formula	symmetry	functional	remark	result
Ag(111) deposited on Nb5Ge3(110), lattice match 2	-	r2SCAN+rVV10	-	work of separation W_sep 2.60 J m-2; shortest distance across the interface 2.76 Å; V_CPD 0.542 eV
ZnO/Mg0.25Cd0.125Zn0.625O on GaN(0001)	-	HSE06+SOC	-	band offset CBM(Mg0.25Cd0.125Zn0.625O) − CBM(ZnO) -0.0329 eV; calculated band gap E_g of ZnO 2.46 eV; calculated band gap E_g of Mg0.25Cd0.125Zn0.625O 2.66 eV
VTc(110) deposited on TiS2(0001)	-	r2SCAN+rVV10	this method failed a lab check: work of separation	work of separation W_sep 2.51 J m-2
4H SiC(10-10) on Immm Rb2PtS2(011)	-	r2SCAN+rVV10 with HSE06 band edges	-	band offset VBM(SiC) − VBM(Rb2PtS2) -0.578 eV; band offset CBM(SiC) − CBM(Rb2PtS2) 0.154 eV
Au(110) deposited on CdAs2(110)	-	r2SCAN+rVV10	this method failed a lab check: work of separation	work of separation W_sep 1.54 J m-2
Ag(111)/1L WSe2	-	r2SCAN+rVV10	-	work per unit area to rigidly separate the interface 0.624 J m-2; height of the monolayer above the substrate surface 2.85 Å; WF of the contact 4.56 eV; vacuum level shift on adding the 2D layer -0.547 eV
P-6m2 NbN(10-10) on Pbcn MgNb2O6(100), fit 2	-	r2SCAN+rVV10	-	shortest distance across the interface 2.09 Å; interface dipole 0.612 eV
Ta3W on amorphous HfSiO4	-	r2SCAN	a learned potential made the glass	separated-electrode WF 3.90 eV; unrelaxed W_ad 2.20 J m-2
PtSi(011) deposited on Au2O3(010)	-	r2SCAN+rVV10	-	shortest distance across the interface 1.64 Å; interface dipole -1.26 eV
Pa-3 CuS2(100) on Pnma PtSi(100)	-	r2SCAN+rVV10	-	work of separation W_sep 1.49 J m-2; shortest distance across the interface 2.15 Å; V_CPD 0.249 eV
P21/c Ag2SiS3(001) on Pn-3m SiC2N4(100)	-	r2SCAN+rVV10 with HSE06 band edges	-	band offset VBM(Ag2SiS3) − VBM(SiC2N4) 3.03 eV; band offset CBM(Ag2SiS3) − CBM(SiC2N4) -0.0255 eV
Pd(111) in contact with HfO2(100) (polar orthorhombic hafnia type)	-	r2SCAN+rVV10 with HSE06 band edges	-	n-type SBH 2.44 eV
hexagonal GaN(0001)A with an YH2(111) overlayer	-	r2SCAN+rVV10 with HSE06 band edges	this method failed a lab check: a barrier's change between two metals on one substrate	n-type SBH 1.12 eV; p-type SBH 2.08 eV
P4/mmm CoPt(100) on Cmc21 Y3GaO6(110)	-	r2SCAN+rVV10 with HSE06 band edges	this method failed a lab check: a barrier's change between two metals on one substrate	n-type SBH 2.50 eV; p-type SBH 2.94 eV
Ti8ON3	No. 71	r2SCAN	-	magnetic moment per atom 0.0 μB per atom
ZnWO4(110) deposited on BaZnF4(010), lattice match 2	-	r2SCAN+rVV10	-	work of separation W_sep 0.489 J m-2; shortest distance across the interface 2.11 Å; interface dipole 0.757 eV